{"compound": "La3Rh2C2N3", "space_group": "I4/mmm", "system": "Si_C center, site fraction 1/10", "method": "r2SCAN", "density of states within about 0.4 eV of the Fermi level [states/eV per atom]": 0.266}